At the WC level, TaNbWRu (110) [F4̄3m] (9.0 Å film) shows a work function Φ of 4.33 eV.

According to HSE06, a neutral Te vacancy (VTe) (next to 1 Hf and 2 Nb) in a sheet of Hf₂NbTe₆ (27-atom cell) (remark: doubtful: the result may have an error that comes from the set-up or the analysis) has a work function Φ of 4.79 eV.

At the TM level, HfNiSi₂ (100) [P4/nmm] (14.6 Å film) shows a work function Φ of 4.44 eV.

According to r2SCAN, CrRh₃ (311) [Pm3̄m] (6.8 Å film) (remark: doubtful) has a work function Φ of 4.50 eV.

At the PBEsol level, a slab cut parallel to the (001) plane of VP₄ (about 8 Å thick, with Sb for the outermost P) shows a work function Φ of 4.71 eV.

According to GAM, Pt₆AuCu₅ (010) [Immm] (10.9 Å film) has a work function Φ of 5.11 eV.

At the LDA level, the (100) surface of PtAl3 [Pnma] (10.2 Å film) shows a work function Φ of 4.56 eV.

According to r2SCAN+SOC, MgAu₆Zn₅ (001) [Immm] (13.1 Å film) has a work function Φ of 4.82 eV.